Calculated properties

formula; symmetry; case; theory; remark; trap level E_t − E_v (+/0) [eV]; ∂(ε(+1/0) − E_VBM)/∂P [meV/GPa]; pressure coefficient of E_C − ε(+1/0) [meV/GPa]
α-quartz SiO2; P3221; C on Si's site next to Sn on Si's site, in its lowest form at each charge; r2SCAN meta-GGA; "its two charges lie on unlike sites or axes; not checked against measurements"; 0.09; -77; 170